cubic Mg7CdSi4 in P-43m by MS-PBEl => mixing energy relative to Mg2Si and Cd2Si in the Fm-3m structure -5.556 meV atom⁻¹
rhombohedral Sb2STe2 in R-3m by r²SCAN+D3(BJ) (remark: doubtful: the gap is so narrow that the bands may be inverted) => electron band mass 0.09 m_e
monoclinic Fe3PdNi6 in P21/m, (001)-oriented surface, 8.2 Å thin film by HSE => computed energy gap 0.00 eV
tetragonal LaNiRuGe2 in I-4m2 by r²SCAN => volume per atom 18.1 Å³/atom
tetragonal SrScPt2Zn in I-4m2, (100)-oriented surface, 4.2 Å thin film by r²SCAN+SOC (remark: doubtful) => DOS near E_F (about ±0.2 eV) 0.718 states/eV per atom
tetragonal SrCaCu2F8 in I-4 by r²SCAN => largest atomic spin magnetic moment 0.783 μB
TiVO4 in Pnc2 by LDA => DOS near E_F (about ±0.4 eV) 0.425 states/eV per atom, electron spin polarization in an energy window around E_F 91.98 %, largest atomic spin magnetic moment 1.043 μB
tetragonal CaRu2BSn2 in P4/mmm by GGA-PBEsol => volume per atom 18.1 Å³/atom